Computed values

LiCuCoF6 [P42nm]
functional: r²SCAN+U shifted to the HSE06 gap
n(0): 1.72
optical dielectric constant: 2.97
refractive index n (λ = 589 nm): 1.86
long-wavelength birefringence: 0.106
Δn(589 nm): 0.193
Abbe no.: 3.6